{"formula": "Mg3VO4", "sg": "P2/c", "xc": "r2SCAN+U", "total magnetic moment per atom [μB per atom]": 0.00}
{"formula": "Mg2CrNb2O8", "sg": "P21/c", "xc": "r2SCAN+U", "remark": "the magnetic order is undecided", "total magnetic moment per atom [μB per atom]": 0.31}